DFT results

compound, space group, method, average voltage for full Li extraction [V]
lithium vanadyl phosphate, #67, r2SCAN+U, 3.72